Simulation summary

1. monoclinic CuBr2 (copper dibromide) (P21/c, monoclinic): PBE formation energy from the elements -0.3 eV/atom; vs lab value: CuBr2 (C2/m): formation enthalpy -141.8 kJ/mol (298.15 K)
2. tetragonal SnHfO4 (P-421m, tetragonal): r2SCAN average electron effective mass 0.43 m₀
3. tetragonal RbCaInP2 (P-4m2, tetragonal), +2.4% (001) biaxial strain, out-of-plane dimension fixed: GW (G0W0 from PBE) computed band gap Eg 1.4 eV
4. tetragonal Ru5Co4Ni (P4/mmm, tetragonal): PBEsol crystal density 11.09 g/cm^3, nearest-neighbor distance averaged over all atoms 2.499 angstrom, a 2.987 angstrom, unit-cell edge length c 13.42 angstrom, average of the 8 shortest interatomic distances from the Ru site 2.503 angstrom
5. 10H-zinc(II) sulfide (P63mc, hexagonal), -0.8% isotropic strain within the (0001) plane: r2SCAN (0001) out-of-plane strain 0.505 %
6. monoclinic YGaAl2N4 (Cm, monoclinic): PBEsol bulk modulus K 161 GPa
7. tetragonal Ba2AlTaO6 (barium aluminum tantalate) (P4/mmm, tetragonal), +2% (100) biaxial strain, out-of-plane dimension fixed: PBEsol (remark: doubtful) average electron effective mass 0.42 m₀
8. monoclinic Mg3Zn5O8 (Pm, monoclinic), -1% uniaxial deformation along [001]: MACE-MPA-0 (machine-learned potential) volume 12 A^3/atom